First-principles data

According to r2SCAN+rVV10, MgBe$_{2}$N$_{2}$ [P$\bar{3}$m1, trigonal] has a formation energy from the elements of -1.3 eV per atom. According to HSE06, MgTe3O8 [C2/c] has a formation energy from the elements of -1.2 eV per atom. At the rev-vdW-DF2 level, Hg3BeS4 [I-42m] shows a formation energy from the elements of -0.4 eV per atom. At the r²SCAN level, TaNbO$_{4}$ [I4$_{1}$, tetragonal] shows a formation energy from the elements of -2.8 eV per atom. According to r2SCANh, BaSr$_{4}$O$_{5}$ [R$\bar{3}$m, rhombohedral] has a formation energy from the elements of -2.9 eV per atom. According to HSE06, Sr$_{2}$SnS$_{4}$ [Pnma, orthorhombic] has a formation energy from the elements of -1.6 eV per atom. At the r²SCAN level, TbRh3Be2 [No. 191] shows a formation energy from the elements of -0.7 eV per atom. According to r²SCAN, La$_{12}$Ni$_{6}$Sb [Im$\bar{3}$, cubic] has a formation energy from the elements of -0.3 eV per atom. Experimentally, Sn(SO4)2 (phase not stated) has a formation enthalpy of -1.551 eV/atom (single crystal, 298 K). At the r2SCAN+rVV10 level, tin(IV) sulfate [C2/c, monoclinic] shows a formation energy from the elements of -1.4 eV per atom. At the LDA level, Hf$_{2}$Ta$_{2}$C$_{3}$ [R$\bar{3}$m, rhombohedral] shows a formation energy from the elements of -0.9 eV per atom. At the r2SCAN+rVV10 level, K$_{3}$Cu$_{3}$P$_{2}$ [R$\bar{3}$m, rhombohedral] shows a formation energy from the elements of -0.4 eV per atom. According to vdW-DF3-opt2, Mg$_{2}$Ga$_{2}$SeS$_{4}$ [P$\bar{3}$m1, trigonal] has a formation energy from the elements of -1.0 eV per atom. At the r2SCAN+rVV10 level, Na$_{4}$Sn$_{2}$Bi$_{5}$ [P2/m, monoclinic] shows a formation energy from the elements of -0.1 eV per atom. According to r²SCAN, CaAg2Au4 [I4/mmm] has a formation energy from the elements of -0.4 eV per atom. According to r²SCAN, WPd$_{12}$ [Im$\bar{3}$, cubic] has a formation energy from the elements of 0.0 eV per atom. According to rev-vdW-DF2, Pt$_{3}$Se$_{4}$ [R$\bar{3}$m, rhombohedral] has a formation energy from the elements of -0.3 eV per atom. At the r2SCAN+rVV10 level, Ge$_{5}$Te$_{6}$ [P$\bar{3}$m1, trigonal] shows a formation energy from the elements of 0.0 eV per atom. At the r²SCAN level, Cs2Hf(BO3)2 [R-3m] shows a formation energy from the elements of -2.8 eV per atom. At the HSE06 level, ZnSc2O4 [Fd-3m] shows a formation energy from the elements of -3.1 eV per atom. At the r²SCAN level, MnFeAl [P$\bar{3}$m1, trigonal] (no spin) shows a formation energy from the elements of 0.2 eV per atom. According to r2SCAN+rVV10, La2Ga2Se [R-3m] has a formation energy from the elements of -1.4 eV per atom. According to r²SCAN, Ga$_{4}$GeSb$_{2}$Te [I$\bar{4}$, tetragonal] has a formation energy from the elements of -0.2 eV per atom. At the r²SCAN level, ZrMn$_{6}$Ga$_{2}$Sn$_{4}$ [P6/mmm, hexagonal] shows a formation energy from the elements of -0.2 eV per atom. In experiments on Al2O3 (R-3c), the formation enthalpy is -400.4 kcal/mol, or -3.473 eV/atom (α, 298.16 K). At the HSE06 level, alpha-Al2O3 [R-3c] shows a formation energy from the elements of -3.2 eV per atom. At the r²SCAN level, Ba2ZnS3 [Pnma] shows a formation energy from the elements of -2.0 eV per atom. At the r²SCAN level, Sc$_{6}$Co$_{5}$ [Immm, orthorhombic] shows a formation energy from the elements of -0.2 eV per atom. According to r2SCAN+rVV10, CaAu$_{8}$Bi$_{3}$ [R3m, rhombohedral] has a formation energy from the elements of -0.2 eV per atom. According to r²SCAN, Sr$_{3}$CaTi$_{4}$O$_{12}$ [C2, monoclinic] has a formation energy from the elements of -3.4 eV per atom. According to r2SCAN+rVV10, Cs3Tl7Bi4 [C2/m] has a formation energy from the elements of -0.3 eV per atom. According to r²SCAN, Ti$_{2}$VIn [Cmcm, orthorhombic] has a formation energy from the elements of -0.2 eV per atom. At the r²SCAN level, ilmenite-type lithium metaarsenate shows a formation energy from the elements of -1.7 eV per atom. At the r²SCAN level, HfSiSe [P4/nmm] shows a formation energy from the elements of -1.1 eV per atom.